Calculated properties

Within DFT (PBEsol), the band of the antisymmetric C-H stretch of CH3 bonded to C (2 modes per cell) at the reacting site before the step O-Ru(EtCp)* + N2H4 → O-Ru(NHNH2)* + EtCpH (earlier: Ru(EtCp)(dmpd) binds at O-H and loses dmpd as Hdmpd; dmpd = 2,4-dimethylpentadienyl) on α-cristobalite SiO2(101) with 4.9 single silanols per nm² (1.6 nm² cell) (remark: not checked against measurements; another conformer than in r2SCAN+rVV10; rough, from few k-points) is found to have a sum of the two in-plane components of the infrared intensity per cell of 17 km/mol.